DFT results

clean (100) facet of the cubic polymorph of TaN (distorted structure), surface Ta atom (bonded to 5 N, and to C of the adsorbate; 0.7 Å below the adsorbate-free surface's top heavy atom) beside intact adsorbed SiMe3(NHSiMe3), coverage 0.65 per nm²; RPBE ΔSCF on r2SCAN+rVV10 geometries (remark: its lab check passed, but had no case like this; the thin slab distorts; the surface is metastable, as it has a lower form; the slab is probably too thin, so it may be 0.4 eV off; its calibration, in a metal, may not carry over; at best metastable, as a reacted form is lower); Ta 4f7/2 core-level binding energy relative to E_F (calibrated against one experimental peak): 23.78 eV